Simulation summary

Crystal  Symmetry  Functional  Remark  Result
orthorhombic Co2NiCuIn4  Pmm2  DFT-PBEsol  -  density 9.649 g/cm³; mean nearest-neighbor separation 2.670 Å; a 3.110 Å; length of lattice vector b 4.379 Å; unit cell dimension c 8.837 Å; mean bond length at the In site for 8-fold coordination 2.694 Å
rhombohedral CdSc2O  R-3m  SevenNet-l3i5 (machine-learned potential)  doubtful: it relaxed to a cell whose proportions differ from the given one's by over 8%  formation energy per atom -1.42 eV/atom